Calculated properties

(010)-oriented TiNiS2 surface [Imm2], 5.6 Å film by r²SCAN => work function φ 4.82 eV
lanthanum lutetium oxide (LaLuO3) [P3m1], (11-20) slab, 3.8 Å film by MACE-MPA-0+D3(BJ) (machine-learned potential) => specific surface energy 1.31 J/m^2
monoclinic HfO2 [P21/c], (010) surface, 7.8 Å film by PBE (remark: doubtful: the cell's symmetry or starting geometry may have kept it from a lower structure) => conduction band minimum below the vacuum level 2.00 eV; vs experiment: HfO2 (phase not stated): electron affinity 2.7 eV
ordered Cd0.25Mg0.75Se0.25Te0.25S0.5 [Pmm2] by PBEsol => average electronic part of the relative permittivity 5.258, mean long-wavelength refractive index 2.293
GeIn2Te4, substitutional Cl impurity at the Te site (6-fold site) in a sheet, 25% Cl by MS2 => D(E) averaged from about 0.4 eV below to about 0.4 eV above EF 0.388 states/eV per atom
PdNi [C2/m], (100) surface, 8.5 Å film by LDA (remark: doubtful: it includes the strain energy of another functional's geometry) => specific surface energy 2.27 J/m^2
ordered In0.5Ga0.5As [Cm] by PET-MAD-S 1.6 (machine-learned potential) => maximum zone-centre vibrational frequency of the computational cell 242.5 cm^-1
TiMoSi2, (100) film, about 8 Å thick (on the ordered crystal's own axes), with Ta for the outermost Ti by PBE => mean nearest-neighbor separation 2.447 Å, vertical distance between the top and bottom atoms 6.130 Å, first-neighbor distance from a substitutional site to the film's host atoms 2.473 Å
ordered Ba0.5Sr0.5TiO3 [Cm] by PBEsol0 => computed electronic band gap 4.10 eV; vs experiment: Ba0.5Sr0.5TiO3 (alloy, Pm-3m): optical gap 3.2 eV (film, spin-coated at 8000 rpm on Si, annealed at 850 C, Tauc plot from reflectance)
W4S3Se5 [P3m1] by PBE+D3(BJ) => computed largest energy gap near the Fermi level 0.764 eV, computed E_LUMO − E_HOMO 0.764 eV
(100)-oriented SiGeN2O surface [P21], 14.3 Å film by HSE06@PBE => computed lowest direct bandgap 4.835 eV
ordered Sn0.5Ge0.5Te2, 2D slab by PBE+SOC => work function φ 5.01 eV
Ca3SSe2 [P-6m2] by r2SCAN+rVV10 => harmonic average of the effective mass of holes over crystal directions 0.622 m_0
orthorhombic tridymite (silica) [C2221], (110) slab, 13.2 Å film by HSE06 => computed electronic band gap 3.17 eV; vs experiment: bulk SiO2 (phase not stated): band gap 9.0 eV (indirect)
ordered Ba0.75Sr0.25FI [I4mm] by PBE (remark: doubtful) => harmonic average of the effective mass of holes over crystal directions 1.073 m_0
TeSe [P2], neutral Cu interstitial defect, 24-atom cell by r2SCAN+D3(BJ) => computed E_LUMO − E_HOMO 0.000 eV